Calculated properties

Within ωB97M-V/SMD//B3LYP-D4, the second transition state in the aqueous oxidation of the Ga-As bond of Ga(OH)2(H2O)-AsH2 (a cluster model of GaAs) by H2O2 (1 further explicit water, etchant at 1 mol/L, multistep oxidation; at this point: 3 H transfers) is found to have a Wiberg bond index (WBI) for the Ga-As bond to the departing group of 0.78, a charge of the central Ga in Knizia's intrinsic atomic orbital scheme of 1.13 e and an IAO charge q(As) of the leaving atom of 0.09 e.